DFT results

formula, symmetry, case, method, remark, result
TiNbNi, "Ima2, No. 46", "(010) face, t_film = 9.1 Å", optB88-vdW, -, work function 3.2 eV
ordered CuGa0.5Al0.5O2, "Pmma, No. 51", "neutral F interstitial defect (F(i)), 32-atom supercell, elemental reference states", SevenNet-l3i5 (machine-learned potential), -, defect formation enthalpy ΔHf -1.5 eV
TiMo3S2Te6, "P3m1, No. 156", "substitutional As impurity at the Te site (As(Te)) (site 1 of 6), 1 of 24 replaced", rVV10, -, "near-Fermi-level density of states (DOS, window half-width ≈ 0.4 eV) 0.354 states/eV per atom"
RbNa2TaSe4, "I-42m, No. 121", "(100) face, t_film = 11.3 Å", PET-MAD-S 1.6 (machine-learned potential), -, γ_surf 0.2 J/m^2
KCNSe, P21/c, "(010) surface, 11.2 Å film", LDA, -, electron affinity χ 2.2 eV
Zr2Ti5NiSi8, "Pm, No. 6", "neutral antisite Ti on the Si sublattice (Ti(Si)) (site 8 of 8), 32-atom supercell, elemental reference states", HSE06, doubtful: it includes the strain energy of another functional's geometry, defect formation enthalpy ΔHf 2.8 eV
Sr3SiO, Pnma, "P substituting for O, 25% P", PBEsol, doubtful, total spin moment per cell 0.496 Bohr magnetons; largest local magnetic moment (spin contribution) 0.067 Bohr magnetons
Pt7SbS8, "P1, No. 1", pair arrangement: intermediate, N12, -, calculated energy of the lowest unoccupied state relative to the highest occupied state 0.000 eV